Simulation summary

According to r2SCAN, the point defect B_C (site 2 of 2) in HfTa2C3 (space group #71) (with 16.7% boron) has a DOS within ~0.4 eV of EF of 0.254 states/eV per atom. According to rVV10, HfNbS4 (space group #164) has a DOS within ~0.4 eV of EF of 0.354 states/eV per atom. At the PBEsol level, the point defect Nb_Ta (site 1 of 2) in Ta3Ti2C5 (space group #12) (with 16.7% niobium) shows a DOS within ~0.4 eV of EF of 0.300 states/eV per atom. According to PBE, Co2NiAl3 (space group P-3m1) has a DOS within ~0.4 eV of EF of 0.510 states/eV per atom, a spin polarization ratio near the Fermi energy of 8.64 % and a highest spin moment of any atom of 0.542 μB. According to PBEsol, cuprostibite (Cu2Sb) has a DOS within ~0.4 eV of EF of 0.282 states/eV per atom. According to r2SCAN+D3(BJ), ordered Zr0.5Ti0.5S1.5Se0.5 (space group #156) (remark: doubtful: the average over energy may be far from the value at the Fermi level itself, and can even change the other way) has a DOS within ~0.4 eV of EF of 0.196 states/eV per atom. According to r2SCAN+rVV10, the point defect Va_Ge (q = 0) in ordered ZrVGe0.5Si0.5 (space group #99) (24-site supercell) has a DOS within ~0.4 eV of EF of 0.659 states/eV per atom. According to r2SCAN+SOC, the point defect Vac_La (q = 0) in LaCuGa3 (space group #107) (25-site supercell) has a DOS within ~0.4 eV of EF of 0.359 states/eV per atom.